Simulation summary

interstitial hydrogen in amorphous gallium zinc oxide (Ga:Zn = 1:5), Fermi level at the conduction band minimum, against ½H2 by HSE06 (relaxed in HSE06) (remark: a learned potential made the glass; the activation energy is too high, to judge by measurements) → standard deviation over samples of the minimum E_form plus long-range migration barrier, charge state +1 0.07 eV